Computed values

At the ωB97M-V/SMD//B3LYP-D4 with 12 explicit outer waters level, C2H3N3 dissolved in water (singlet, protonated at ring N; ligand, in any protonation state: 1,2,3-triazole) shows an avg. total IAO charge on outer H₂O of -0.08 e.
At the ωB97M-V/SMD//B3LYP-D4 with 12 explicit outer waters level, [Fe(OH)(H2O)5]2+ in water (spin-5/2 octahedral complex) shows an avg. total IAO charge on outer H₂O of 0.64 e.